Calculated properties

| Formula | Space group | Theory | Result |
|---|---|---|---|
| tetragonal Mo2O5 | I-4, #82 | r2SCAN+U | D_calc 4.78 g/cm³ |
| hexagonal AuCaSb | P63/mmc, #194 | r2SCAN+rVV10 | D_calc 7.91 g/cm³; decomposition energy (negative if stable) 10 meV per atom; atomization energy per atom 3.84 eV/atom; density of states at the Fermi level 0.04 per eV per atom |